DFT results

Q: What does PBEsol give for tetragonal BaZrN2 (P4/nmm, no. 129) (+1.5% uniaxial strain along [001])?
A: The mean electron mass is 0.27 electron masses.

Task: estimate the PBEsol result for tetragonal Ta4Os2NiPdSn4 (I-4, no. 82).
Answer: mean electron mass 0.65 electron masses

Q: What does MGGAC give for monoclinic PbTiAs2O8 (C2/m, no. 12) (remark: doubtful)?
A: The mean electron mass is 1.42 electron masses.

Task: estimate the TASK result for NaInSnF6 (P312).
Answer: mean electron mass 0.92 electron masses

Q: What does r²SCAN give for rhombohedral Pb3CdTe4 (R-3m, no. 166) (+1.2% biaxial strain in the (0001) plane)?
A: The mean electron mass is 0.15 electron masses.

Q: What does HSE06 give for tetragonal CsNaOsO4 (I-4, no. 82)?
A: The mean electron mass is 4.38 electron masses.

Task: estimate the PBEsol result for monoclinic C10H8I2N2Ni (C2/c, no. 15) (remark: doubtful).
Answer: mean electron mass 3.15 electron masses

Q: What does HSE06 give for tetragonal Ge2Sn3ZnO6 (P4mm, no. 99) (at 0.5 GPa)?
A: The mean electron mass is 0.36 electron masses.

Q: What does HSE06 give for MgZnSSe (R3m)?
A: The mean electron mass is 0.19 electron masses.

Q: What does r2SCAN+D4 give for C7H6N4Se (P-1) (remark: doubtful)?
A: The mean electron mass is 4.80 electron masses.

Q: What does rev-vdW-DF2 give for β-PbO (Pbcm) (+3.6% biaxial strain in the (100) plane)?
A: The mean electron mass is 0.35 electron masses.

Task: estimate the HSE06 result for SrMnWO6 (P312).
Answer: mean electron mass 2.45 electron masses

Task: estimate the PBEsol result for rhombohedral GaAsO3 (R3m, no. 160).
Answer: mean electron mass 0.36 electron masses

Q: What does LDA give for CClN (Pmmn) (on the lattice of CBrN)?
A: The mean electron mass is 1.19 electron masses.

Q: What does vdW-DF2 give for monoclinic C26H16Se2 (P21/c, no. 14) (remark: doubtful)?
A: The mean electron mass is 1.54 electron masses.

Q: What does LAK give for cubic Cu2MoO4 (Fd-3m, no. 227)?
A: The mean electron mass is 1.47 electron masses.

Q: What does r2SCAN+D3(BJ) give for C6H3I2NO3 (P-1) (remark: doubtful)?
A: The mean electron mass is 3.93 electron masses.

Q: What does r²SCAN give for monoclinic Cd3Zn4SSe6 (Cm, no. 8) (+1.5% uniaxial strain along [010])?
A: The mean electron mass is 0.12 electron masses.

Task: estimate the MVS result for tetragonal SnPtS4 (P-4m2, no. 115).
Answer: mean electron mass 0.64 electron masses

Q: What does PBEsol give for monoclinic Sr2PbB3P3O15 (C2, no. 5) (+1% uniaxial strain along [100]) (remark: doubtful)?
A: The mean electron mass is 2.26 electron masses.

Q: What does HSE06 give for tetragonal CsNaBr2 (P4/nmm, no. 129)?
A: The mean electron mass is 0.37 electron masses.

Task: estimate the LDA result for orthorhombic CH3Cl3Sn (Pnma, no. 62) (at 4 GPa).
Answer: mean electron mass 0.63 electron masses

Q: What does HSE06 give for trigonal B3P2As (P3m1, no. 156)?
A: The mean electron mass is 0.30 electron masses.

Task: estimate the r2SCAN+D3(BJ) result for triclinic CaBaP2Te3Se3 (P1, no. 1).
Answer: mean electron mass 0.65 electron masses

Task: estimate the r²SCAN result for trigonal boron trisulfide (P3121, no. 152) (remark: doubtful).
Answer: mean electron mass 1.65 electron masses

Q: What does rVV10 give for triclinic C34H20F4O2 (P-1, no. 2) (at 6 GPa) (remark: doubtful: the cell isn't fully relaxed)?
A: The mean electron mass is 1.66 electron masses.

Task: estimate the HSE06+D3 result for skippenite (Bi2Se2Te) (R-3m) (+3% biaxial strain in the (11-20) plane).
Answer: mean electron mass 0.16 electron masses

Q: What does r²SCAN give for monoclinic Bi3SbSe3 (P21/m, no. 11)?
A: The mean electron mass is 0.13 electron masses.

Q: What does PBEsol give for γ-tellurium(IV) oxide (P212121, no. 19)?
A: The mean electron mass is 0.59 electron masses.

Q: What does r2SCAN+D3(BJ) give for triclinic C30H20OTe (P-1, no. 2) (remark: doubtful)?
A: The mean electron mass is 6.53 electron masses.

Task: estimate the WC result for orthorhombic SrAu2GeS2Se2 (P21212, no. 18) (P21212 order with 54% unlike pairs).
Answer: mean electron mass 0.35 electron masses

Task: estimate the HSE06 result for orthorhombic Zn8SeTe7 (Pmm2, no. 25).
Answer: mean electron mass 0.13 electron masses